{"compound": "Al2 Co1 Cu2 Nb1", "space_group": "Pmma", "system": "+1% [010] uniaxial strain", "method": "r2SCAN", "first-shell Cu bond distance (max.) [Å]": 3.026, "mean transverse normal strain [%]": -0.433}
{"compound": "N2 Ru1 W1 Zr1", "space_group": "R3m", "method": "PBEsol", "electronic density of states near the Fermi level (within about 0.2 eV) [states/eV per atom]": 0.459}
{"compound": "Cs2 S4 U1", "space_group": "I4/mmm", "method": "GAM", "compression modulus [GPa]": 26}
{"compound": "As1 In1 K1", "space_group": "C2/m", "method": "HSE06", "remark": "doubtful: it includes the strain energy of another functional's geometry", "ΔH_f [eV/atom]": -0.51}
{"compound": "Ce2AgAuSn2", "space_group": "P3m1", "method": "r2SCAN", "ΔH_f [eV/atom]": -0.76}
{"compound": "MgHg3S4", "space_group": "R3m", "system": "+1% uniaxial strain along [1-100]", "method": "MACE-MPA-0 (machine-learned potential)", "elastic strain energy [meV per atom]": 0.364, "σ_uniaxial (tensile > 0) [GPa]": 0.454}
{"compound": "Hg2 S4 Se1 Zn3", "space_group": "I-4m2", "method": "LDA", "reciprocal of the direction-averaged inverse hole effective mass [m0]": 0.177}
{"compound": "Mo3 Se8 Ta1", "space_group": "P-6m2", "system": "-1.6% (0001) biaxial strain", "method": "LDA+SOC", "electronic density of states near the Fermi level (within about 0.4 eV) [states/eV per atom]": 0.217}
{"compound": "Ga1 In3 Sb4", "space_group": "I-42m", "system": "-1% [110] uniaxial strain", "method": "r2SCAN", "elastic strain energy [meV per atom]": 0.721, "σ_uniaxial (tensile > 0) [GPa]": -0.671}
{"compound": "Sc4GeTe3", "space_group": "Pm-3m", "method": "LDA", "theoretical VBM–CBM gap [eV]": 0.00}
{"compound": "Cd2 Hg5 S7", "space_group": "R3m", "method": "r2SCAN", "calculated density [g/cm³]": 6.630, "average nearest-neighbour interatomic distance [Å]": 2.562, "a [Å]": 4.192, "lattice parameter c [Å]": 71.70, "avg. NN distance at the Hg site (4 neighbors) [Å]": 2.570}
{"compound": "Mo1 W5", "space_group": "C2/m", "method": "r2SCAN", "minimum first-shell coordination distance d_min of Mo [Å]": 2.743, "first-shell Mo bond distance (max.) [Å]": 2.745}
{"compound": "Cu4 Pt5 Rh1", "space_group": "P4/mmm", "method": "HSE06", "electronic density of states near the Fermi level (within about 0.2 eV) [states/eV per atom]": 0.536}
{"compound": "thallium monotelluride (TlTe)", "space_group": "I4/mcm", "method": "r2SCAN", "remark": "without LO-TO splitting", "highest optical phonon frequency at Γ [cm⁻¹]": 149}
{"compound": "Cr3 Mo3 Sn2", "space_group": "R-3", "method": "SevenNet-l3i5 (machine-learned potential)", "shear modulus (VRH average) [GPa]": 43.80, "isotropic Young's modulus in the Voigt–Reuss–Hill (VRH) scheme [GPa]": 122.4, "elastic constant C11 [GPa]": 276.9, "elastic constant C12 [GPa]": 179.2, "elastic constant C13 [GPa]": 167.2, "elastic constant C33 [GPa]": 222.6}
{"compound": "Rb5RhSO2", "space_group": "P4/mmm", "method": "r2SCAN", "calculated density [g/cm³]": 3.474, "average nearest-neighbour interatomic distance [Å]": 2.579, "a [Å]": 5.550, "lattice parameter c [Å]": 9.225, "avg. NN distance at the S site (12 neighbors) [Å]": 3.742}
{"compound": "Zn2Pb2GeO8", "space_group": "C2/m", "method": "LDA", "remark": "doubtful: it includes the strain energy of another functional's geometry", "ΔH_f [eV/atom]": -1.39}
{"compound": "Nb1 S1 Se5 Ti2", "space_group": "P3m1", "method": "MS-PBEl", "electronic density of states near the Fermi level (within about 0.2 eV) [states/eV per atom]": 0.380}
{"compound": "C6H6N2O2Te", "space_group": "P-1", "system": "+2% biaxial strain in the (001) plane", "method": "HSE06+D3(BJ)", "conduction-band effective mass [m0]": 1.96}
{"compound": "FeCuSn", "space_group": "Cmcm", "method": "PBEsol+DMFT", "max. long-lived d moment (PM state) [μB]": 1.672, "largest instantaneous d-electron local moment [μB]": 2.247, "quasiparticle mass enhancement": 4.267}
{"compound": "P1 Ru6 Zn5", "space_group": "Immm", "method": "PET-OMat-S (machine-learned potential)", "ΔH_f [eV/atom]": -0.03}
{"compound": "BaNi4InO7", "space_group": "F-43m", "system": "spins parallel", "method": "PBEsol", "largest atomic spin magnetic moment [μB]": 1.595, "electronic density of states near the Fermi level (within about 0.4 eV) [states/eV per atom]": 0.700, "DOS spin polarization near E_F [%]": -63.35}
{"compound": "C12H12O4", "space_group": "C2/m", "system": "P = 1.5 GPa", "method": "HSE06+D3(BJ)", "remark": "without LO-TO splitting", "highest optical phonon frequency at Γ [cm⁻¹]": 3222}
{"compound": "Fe6 Mn1 Pt1", "space_group": "Pmm2", "method": "PET-OMat-S (machine-learned potential)", "frequency of the lowest Γ-point optical mode (negative values denote imaginary frequencies) [cm⁻¹]": 72.86}
{"compound": "Co2 N1 Zr8", "space_group": "C2/m", "system": "uniaxial [010] strain of +2.4%, laterally clamped", "method": "vdW-DF", "remark": "doubtful: the average over energy may be far from the value at the Fermi level itself, and can even change the other way", "electronic density of states near the Fermi level (within about 0.4 eV) [states/eV per atom]": 0.981}
{"compound": "Bi2 Ta1", "space_group": "Pnma", "method": "PET-OMat-S (machine-learned potential)", "atomic volume [A^3/atom]": 25.1}
{"compound": "Ag1 Al4 Co3", "space_group": "P4/mmm", "method": "PET-OMat-S (machine-learned potential)", "atomic volume [A^3/atom]": 12.8}
{"compound": "Co1 Fe2 Pd8", "space_group": "C2/m", "method": "r2SCAN", "electronic density of states near the Fermi level (within about 0.4 eV) [states/eV per atom]": 0.709, "DOS spin polarization near E_F [%]": -54.56, "largest atomic spin magnetic moment [μB]": 3.451}
{"compound": "Ni5 Rh3", "space_group": "I-4m2", "method": "PBEsol", "compression modulus [GPa]": 242}
{"compound": "Hf2 N3 W2", "space_group": "Imm2", "method": "MACE-MPA-0 (machine-learned potential)", "compression modulus [GPa]": 261}
{"compound": "Cr2 N5 Nb2 Ru1", "space_group": "Imm2", "method": "PBEsol", "atomic volume [A^3/atom]": 9.5}
{"compound": "Al6 As1 N2 P3", "space_group": "P3m1", "method": "SCAN+rVV10", "atomic volume [A^3/atom]": 17.0}